At the r²SCAN+rVV10 level, Cs3F2H in P-3m1 shows an effective mass of holes in the a–b plane of 11 mₑ.